{"compound": "grain boundary on the (21-30) plane in Ru", "method": "r²SCAN", "grain boundary energy [J/m2]": 1.869, "excess volume [Å]": 0.314, "specific grain boundary resistance [fΩ m²]": 0.612}
{"compound": "second structural variant of the Σ9(114) Cu boundary", "method": "PET-MAD (a learned potential)", "grain boundary energy [J/m2]": 0.74, "excess volume [Å]": 0.281}
{"compound": "Σ3 (112) twin boundary in molybdenum", "method": "r²SCAN", "grain boundary energy [J/m2]": 0.678, "excess volume [Å]": 0.0680, "specific grain boundary resistance [fΩ m²]": 0.586}